DFT results

orthorhombic silicon diarsenide (Pbam, No. 55), V(As)⁰, As-rich environment, lattice site 4h, frac. coords 0.1 0.61 0.5 by r2SCAN+rVV10 => defect formation energy 2.00 eV
Ca5Si2N6 (C2/m, No. 12), V(N), Wyckoff position 4i (0.36, 0, 0.07), at the chemical potential limit that most favours the defect by r2SCAN with HSE06 band edges (remark: further charges may be stable) => formation energy with Fermi level in mid gap 0.68 eV
Er3LaS6(30-1) slab (P21/m, No. 11), 2 S termination above S by r2SCAN => surface energy 0.67 J/m²
GaInCuAgTe4 (I-4, No. 82), Sn(In), in the growth limit that most favours this defect by r2SCAN+rVV10 with HSE06 band edges => formation energy with Fermi level in mid gap 0.66 eV
layered LiRhO2 (R-3m), (10-17) surface, ending in half a plane of Li over O, from the bulk band edges by r2SCAN => ionization potential 4.19 eV
stibnite Sb2S3 (Pnma), interstitial S by r2SCAN+rVV10 with HSE06 band edges (remark: further charges may be stable) => zero phonon line (electron capture at charge +4) 1.19 eV, relaxation energy (electron capture at charge +4) 0.30 eV, mean phonon energy (electron capture at charge +4) 30 meV, lower bound on the Huang Rhys factor (electron capture at charge +4) 10.0, classical barrier to nonradiative capture (electron capture at charge +4) 0.66 eV, emission peak if radiative (electron capture at charge +4) 0.89 eV
CaYCuTeSe2 (Cmcm), Y vacancy, in the growth that favours it most by r2SCAN+rVV10 with HSE06 band edges (remark: further charges may be stable) => formation energy with Fermi level at valence band top (charge +1) 3.39 eV, formation energy with Fermi level at valence band top (charge -3) 3.87 eV
La4SiO8 (Pnma, No. 62), As(Si) by r2SCAN with HSE06 band edges => zero phonon line (hole capture at charge -3) 3.83 eV, relaxation energy (hole capture at charge -3) 0.96 eV, mean phonon energy (hole capture at charge -3) 56 meV, classical barrier to nonradiative capture (hole capture at charge -3) 2.16 eV, emission peak if radiative (hole capture at charge -3) 2.88 eV, emission width at 300 K (hole capture at charge -3) 0.61 eV
Al2GeSe (I-42d, No. 122), N(Ge) by HSE06 => transition level above valence band (+1/-1) 1.23 eV, transition level below conduction band (+1/-1) 0.58 eV
KNiCl3 (P63cm), (10-10) surface, ending in Cl over KNiCl by r2SCAN+U => filled surface states above valence top 0.46 eV, tensile surface stress averaged over directions -0.1 N/m
Nb2ZrIn2S6 (R32, No. 155) by r2SCAN+rVV10 => energy of formation -1.18 eV per atom
yttrium oxide (Y2O3) (Ia-3, No. 206), F–vacancy pair moving on the O sublattice, bixbyite, singly positive by HSE06 => migration barrier (in all three dimensions) 2.11 eV, top of the highest hop in which the guest moves 1.68 eV
gallium nitride (GaN), As(N)–Be(Ga) by HSE06 (remark: As_N–Be_Ga can rearrange into a lower defect) => binding energy (positive if they attract) (As_N(+1) + Be_Ga(0) + h⁺ → As_N–Be_Ga(+2)) 2.13 eV, binding energy (positive if they attract) (As_N(+1) + Be_Ga(0) → As_N–Be_Ga(+1)) 1.83 eV, binding energy (positive if they attract) (As_N(0) + Be_Ga(0) → As_N–Be_Ga(0)) 1.49 eV, binding energy (positive if they attract) (As_N(0) + Be_Ga(-1) → As_N–Be_Ga(-1)) 0.51 eV
monoclinic zirconia, N(O)–Si(Zr) by HSE06 (remark: N_O–Si_Zr(+5) can rearrange into a lower defect; N_O–Si_Zr(+5) may not be converged; N_O–Si_Zr(+4) has rearranged away from the named sites) => transition level above valence band (+5/+4) 0.64 eV, transition level below conduction band (+5/+4) 4.56 eV
MoCu2Se4 (P-42m, No. 111), Mo(i), in the growth limit that most favours this defect by r2SCAN+rVV10 with HSE06 band edges => formation energy with Fermi level at valence band top (charge +3) 3.29 eV, formation energy with Fermi level at valence band top (charge +2) 3.05 eV, formation energy with Fermi level at valence band top (charge +1) 3.22 eV, formation energy with Fermi level at valence band top (charge 0) 4.04 eV, formation energy with Fermi level at valence band top (charge -1) 5.61 eV, formation energy with Fermi level at valence band top (charge -2) 7.43 eV
antifluorite Rh2As(100) slab, 2 Rh termination above As by r2SCAN => work function 4.66 eV
TbKS2 (R-3m, No. 166), F(S), in the growth limit that most favours this defect by r2SCAN+rVV10 with HSE06 band edges => formation energy with Fermi level in mid gap -0.37 eV
beta-germanium disulfide (P21/c, No. 14), S(Ge), site multiplicity 4, Wyckoff letter e, coordinates 0.34 0.5 0.7 by r2SCAN+rVV10 with HSE06 band edges (remark: further charges may be stable) => transition level above valence band (+1/0) 1.10 eV, transition level below conduction band (+1/0) 2.36 eV, transition level above valence band (0/-2) 2.34 eV, transition level below conduction band (0/-2) 1.13 eV
scandium iodide (ScI3) (R-3, No. 148), Sc(i) by r2SCAN+rVV10 with HSE06 band edges (remark: further charges may be stable) => emission width at 300 K (electron capture at charge +3) 0.21 eV
Sc5YN6 (C2/m, No. 12), self-trapped electron polaron by r2SCAN (remark: no self-trapped carrier was found) => trapping energy 0.00 eV
Gd2CBr (P63/mmc, No. 194) by r2SCAN => nearest neighbours (Gd–C) 2.51 Å, nearest neighbours (Gd–Br) 3.14 Å
Al2K3As3 (P21/m, No. 11), V(K), 2e site at (0.36, 0.25, 0.93), most favorable growth conditions for the defect by r2SCAN+rVV10 with HSE06 band edges (remark: further charges may be stable) => formation energy with Fermi level in mid gap -0.09 eV
2H-AgInO2 (P63/mmc), (21-30) surface, ending in AgO2 over 2 In, from the bulk band edges by HSE06 => ionization potential 5.92 eV
AgIrSbO6 (P-31c), (10-10) surface, ending in Sb (out of IrSb) over half a plane of O, half a plane of O, Ir (out of IrSb) and Ag2O4 by r2SCAN => tensile surface stress averaged over directions 0.9 N/m
SnHgAg2Te3S (Cm, No. 8), N(Te), Wyckoff position 4b at (0.12, 0.24, 0.73) by r2SCAN+rVV10 with HSE06 band edges => transition level above valence band (0/-1) 0.03 eV, transition level below conduction band (0/-1) 0.52 eV
Mg2VN3 (Cmc21), Mg on V's site by r2SCAN with HSE06 band edges (remark: further charges may be stable) => transition level above valence band (-2/-3) 2.21 eV, transition level below conduction band (-2/-3) 0.85 eV
pyrochlore yttrium ruthenate(311) slab, O termination above 0.5 O (out of 2 O), Y2Ru (out of Y3Ru) and 2 O, from the bulk band edges by r2SCAN => electron affinity 4.89 eV
aluminum nitride (AlN), Mg(Al) by DD-RSH-CAM (remark: further charges may be stable) => zero phonon line (electron capture at charge 0) 5.11 eV, relaxation energy (electron capture at charge 0) 0.85 eV, mean phonon energy (electron capture at charge 0) 76 meV, lower bound on the Huang Rhys factor (electron capture at charge 0) 11.2, classical barrier to nonradiative capture (electron capture at charge 0) 5.32 eV, emission peak if radiative (electron capture at charge 0) 4.26 eV
CsTl (Fddd), (010) surface, ending in CsTl over Cs4Tl4 by r2SCAN => work function 2.03 eV
magnesium sulfate (MgSO4) (Pnma, No. 62), Cu(i) by r2SCAN with HSE06 band edges (remark: further charges may be stable) => emission width at 300 K (electron capture at charge +2) 0.83 eV
Y5Gd11O24(001) slab (C2, No. 5), GdO3 termination above 2 Gd, from the bulk band edges by HSE06 => ionization potential 5.54 eV
Sr4GaCN5(001) slab (P21/c, No. 14), a half-occupied layer of Sr termination above a half-occupied layer of Sr, N, 2 N, Sr, SrGaCN, N, N, SrGaCN, Sr, 2 N, N and 2 Sr, from the bulk band edges by HSE06 => electron affinity 0.00 eV